First-principles data

Task: estimate the SCAN+rVV10 result for the (10-10) surface of Mg6IrPd2 (P-3m1) (7.9 Å thick).
Answer: surface energy 1.38 J/m^2

Q: What does PBEsol+D3(BJ) give for the (010) surface of ordered NaCl0.8Br0.2 (C2/m) (8.0 Å thick) (remark: doubtful: it includes the strain energy of another functional's geometry)?
A: The surface energy is 0.50 J/m^2.

Task: estimate the DFT-r2SCAN result for the (001) surface of Tl2WCl4Br2 (C2/m) (11.4 Å thick).
Answer: surface energy 0.08 J/m^2

Task: estimate the DFT-r2SCAN result for the (100) surface of MgTi2Pt2 (P4/mbm) (7.5 Å film).
Answer: surface energy 2.25 J/m^2